Computed values

| compound | symmetry | system | functional | remark | result |
|---|---|---|---|---|---|
| •Si≡O_3 centre near the polar-face 4H-SiC/SiO$_2$ interface | - | 4.6 Å into the amorphous SiO2 from interface 1, the Si face, (0001), of 4H-SiC against SiO2, total charge 0, reaction: Si-Cl + H2O → Si-OH + HCl | r2SCAN + harmonic transition-state theory | one path at one site in one model; an end point may not be fully relaxed; a higher saddle may be missing; only H's modes are counted, with one too many at the saddle; no tunnelling; not checked against measurements | hydrogen-to-deuterium isotope effect on the forward reaction rate at 125 °C 1.0; hydrogen-to-deuterium isotope effect on the forward reaction rate at 400 °C 1.0 |
| Pd2 Si1 | #189 | freestanding 0.45-nm-diameter nanowire oriented along the [0001] direction, Pd$_2$Si$_2$ per period, 4 atoms in total | PBEsol on rescaled r2SCAN geometries | this method missed its lab check on elements' work functions; partly reconstructed from the ideal cut; counted from a Fermi level inside its gap | WF 4.09 eV |
| clean Ru(0001) surface | - | reaction Ru(EtCp)2 → C14H17Ru* + H* (by C-H scission; Ru(EtCp)2 = bis(ethylcyclopentadienyl)ruthenium) at a full inhibitor layer of butanoic acid (bound by nPrCOOH → C4H7O2* + ½ H2; 6.3 per nm²), 10 Pa gas pressure, 1.57 nm² cell | transition-state theory on optB88-vdW//r2SCAN+rVV10 | not checked against measurements; a structure isn't fully relaxed; from a constrained structure, not a true saddle; the inhibitors move aside, over an unknown barrier; with estimated vibrations | k$_B$ T² d ln k/dT for the reaction from the adsorbed state at 250 °C 4.29 eV; log10 of the surface reaction rate constant relative to the adsorbed state, k in s⁻¹, T = 250 °C -28.5; lg of the reactive collision probability at the surface at 250 °C -40.7 |
| amorphous Ga-Zn oxide (Ga:Zn = 1:2) | - | O atom (bonded to 1 Ga and 2 Zn; 3.09 Å from the defect) at an O vacancy (charge 0; the missing O was bonded to 1 Ga and 2 Zn; nearest metals Zn at 1.4 Å, Ga at 1.5 Å, Zn at 2.2 Å, Ga at 3.2 Å and Ga at 3.5 Å) | r2SCAN | not checked against measurements; a learned potential made the glass; with the core hole its sign may differ | initial-state O 1s core-level binding energy shift relative to the O average in the defect-free film -0.12 eV; initial-state ΔBE(O 1s) vs. the same atom without the defect -0.08 eV |